First-principles data

## Li3AlH6 (R-3)
DFT (r2SCAN) results
energy above hull: 0.0 meV/atom
cohesive energy: 2.57 eV/atom
density: 1.03 g/cm³
experiment: density 1.02 g/cm³

## Sr6TeSe5 (C2/m), at 300 K
r2SCAN+rVV10 results
cubic forces at classical thermal displacements percent of harmonic: 19
four phonon percent of heat carrying phonons scattering: 13